amorphous HfO2 with 6.7 F per nm², top Hf atom (originally bonded to 5 F and 1 O) carrying 4 OCH3 (the surface has 4 F fewer), 1.19 nm² cell by r2SCAN+rVV10 (remark: one patch of a glass that a learned potential made; the surface is metastable, as it has a lower form) -> Bader charge q of the hafnium atom 2.73 e, total net charge on the ligands (Bader) -2.69 e, Δz(Hf), outward positive 0.31 Å, bond length from the Hf atom to its nearest bonded surface atom 1.96 Å, residual coordination number of the Hf atom to the surface 2
adsorbed AlClF₂ on Al-terminated Al₃Ti(110) by rev-vdW-DF2 -> shortest Al–Ti bond length between adsorbate and surface 2.75 Å, shortest Al_ads–Al_surf distance 2.81 Å, shortest F–Al bond length between adsorbate and surface 1.91 Å, d(Al–Cl) in the adsorbate 2.15 Å, d(Al–F) in the adsorbate 1.84 Å
an O vacancy in amorphous InGaZnO4 of low density (4.75 g/cm³), mean over sites by HISS + transition-state theory with r2SCAN prefactors (remark: a learned potential made the glass; not checked against measurements; in r2SCAN it would probably ionise first at most sites; a larger cell would probably lower r2SCAN's barrier at most sites) -> lg(k/s⁻¹) of lowest-barrier vacancy hopping at 100 °C in charge state 0 -11.0, lg(k/s⁻¹) of lowest-barrier vacancy hopping at 250 °C in charge state 0 -4.0, lg(k/s⁻¹) of lowest-barrier vacancy hopping at 400 °C in charge state 0 0.0
O interstitial in amorphous In-Ga-Zn-O (In:Ga:Zn = 1:1:2), site with a peroxide configuration at q = 0, O–Zn and O–In bonds of 2.01 and 2.17 Å on one O and 1.97 and 2.29 Å on the other, respectively by DD-PBE0 (remark: a learned potential made the glass; not checked against measurements, and a related check on crystals missed; a single hole may be bound too weakly; one site in one model; includes a lasting rearrangement of the glass) -> (0/-) thermodynamic transition level below the conduction band edge 0.98 eV, (-/2-) thermodynamic transition level below the conduction band edge 1.67 eV, acceptor ionization energy (0/-) 2.52 eV, (-/2-) thermodynamic transition level above the valence band edge 1.83 eV